Computed values

| formula | symmetry | functional | volume per atom [Å3/atom] |
|---|---|---|---|
| Cs2InCrI3Cl3 | Fmm2 | MACE-MPA-0 (machine-learned potential) | 39.2 |
| Ge2Sb2Se5 | Cm | PET-MAD-S 1.6 (machine-learned potential) | 27.0 |
| Hf3TiBi2P2 | P3m1 | DFT-PBEsol | 20.1 |
| Mg2SbAsSe6 | R3 | DFT (LDA) | 24.2 |
| ZrCuGa | F-43m | r2SCAN+rVV10 | 17.4 |
| Hf2Zr4GaSb2 | Amm2 | PET-MAD-S 1.6 (machine-learned potential) | 21.9 |
| Nb2VGa3F18 | P-1 | DFT-PBEsol | 16.7 |
| Ti2FePtN | Cmmm | DFT (r2SCAN) | 12.8 |
| Ti5WZn2 | I4/mmm | DFT-PBEsol | 15.5 |
| Co4CuGa5 | P4/mmm | DFT (r2SCAN) | 11.9 |
| Ca2CdAg | P4/mmm | DFT-PBEsol | 25.5 |
| Sc4SbS4 | C2/m | DFT-PBEsol | 20.9 |